Simulation summary

We ran HSE06 on r2SCAN geometries on the cubic stacking band of 4 layers on (0001) in GaP in P6<sub>3</sub>mc (upper and lower faces combined) (remark: not checked against measurements) and found that its fault energy per unit area is -84.3 mJ/m².
We ran r²SCAN on the (0001) 1SSF(4,2) in CSi in P6<sub>3</sub>mc (6H structure, Zhdanov numbers read going to the Si-terminated face, 10×10²⁰ conduction electrons per cubic centimetre) (remark: not checked against measurements) and found that its fault energy per unit area is -24.2 mJ/m².